First-principles data

We ran r2SCAN + T-matrix and Boltzmann transport on a substitutional boron impurity at the nitrogen site (B_N) in β-trisilicon tetranitride (space group P6₃/m) (N(2c) site on the threefold axis, neutral, off-center B, defect concentration 1 × 10²⁰ cm⁻³, directionally averaged) (remark: this method missed its lab check; this method makes the pure crystal's conductivity far too high) and found that its additional thermal resistivity at room temperature is 2.6 m K/kW.